DFT results

ordered Ga0.8Al0.2As (#44), [100] axis strained by -2.25%, remaining dimensions unchanged / GFN1-xTB (tight binding) / strain energy: 3.865 meV atom⁻¹ / σ_uniaxial (tensile > 0): -2.450 GPa
ordered Hf0.25Zr0.75O2 (#25), (010) biaxial strain, ε∥ = +1.5%, ε⊥ = 0 / r2SCAN / strain energy: 6.064 meV atom⁻¹ / average in-plane stress (tensile positive): 5.468 GPa
ScSnGeSbSe5 (#156), (0001)-plane biaxial strain: +2% / optB88-vdW (remark: doubtful: it includes the strain energy of another functional's geometry) / strain energy: 6.233 meV atom⁻¹
Ti6NbN7 (#166), under uniaxial strain of -2.25% in the [0001] direction / PET-MAD-S 1.6 (machine-learned potential) / strain energy: 4.170 meV atom⁻¹ / σ_uniaxial (tensile > 0): -6.175 GPa
TaSn3Se8, 2D sheet, biaxially strained in plane by +2% / PET-OMat-S (machine-learned potential) / strain energy: 7.060 meV atom⁻¹ / average in-plane stress σ2D (+ tensile, − compressive): 1.250 N/m
ordered TiS0.5SeTe0.5 (#156), (0001)-plane biaxial strain: +3% / rev-vdW-DF2 / strain energy: 14.39 meV atom⁻¹ / average in-plane stress (tensile positive): 3.223 GPa
zinc-blende SiC, (110)-plane biaxial strain: +0.75% / PBE+D3(BJ) / strain energy: 2.041 meV atom⁻¹ / average in-plane stress (tensile positive): 4.193 GPa
Li3AlAs2Mo2O14 (#2), under uniaxial strain of +1.2% in the [001] direction / PBE / strain energy: 0.389 meV atom⁻¹ / σ_uniaxial (tensile > 0): 1.240 GPa
Fe5Co4Pt2Ni3 (P4mm), +3% uniaxial strain along [001], other dimensions held / SevenNet-l3i5 (machine-learned potential) (remark: doubtful: it relaxed to a cell whose proportions differ from the given one's by over 8%) / strain energy: 5.723 meV atom⁻¹ / σ_uniaxial (tensile > 0): 4.638 GPa
Sc2In2AlN5 (C2/m), +1.5% uniaxial strain along [010], other dimensions held / PBEsol / strain energy: 2.813 meV atom⁻¹ / σ_uniaxial (tensile > 0): 5.566 GPa
Ta4VC5 (#139), under uniaxial strain of +3% in the [100] direction / PET-OMAD-S (machine-learned potential) / strain energy: 10.51 meV atom⁻¹ / σ_uniaxial (tensile > 0): 10.77 GPa
BiSbSe3, 2D sheet, biaxially strained in plane by +4% / r2SCAN / strain energy: 24.76 meV atom⁻¹ / average in-plane stress σ2D (+ tensile, − compressive): 3.194 N/m